DFT results

Zn8Pt6Mg [R-3] | DFT (r2SCAN) | average net Bader charge per Mg atom: 1.62 e | average net Bader charge per Pt atom: -1.02 e | average net Bader charge per Zn atom: 0.56 e
Rh6PrGe4 [P-6m2] | DFT (r2SCAN) | shear modulus G: 84.1 GPa | modulus of elasticity: 220 GPa | Poisson ratio: 0.31 | mass density: 10.1 g cm⁻³ | incompressibility K: 192 GPa | universal anisotropy factor AU: 0.12
TaNpBaO6 [P-31c] | DFT (r2SCAN) | 300 K effective density of valence-band states NV: 2.8e+20 per cm³ | energy offset ΔE to the next same-spin valence band: 0.00 eV | depth of the opposite-spin valence-band top below the VBM: 1.94 eV
Cr3RhIr2 [Imma] | DFT (r2SCAN) | Cr 3d partial density of states at the Fermi level per eV per Cr atom: 1.07 | Rh 4d partial density of states at the Fermi level per eV per Rh atom: 0.69 | Ir 5d partial density of states at the Fermi level per eV per Ir atom: 0.78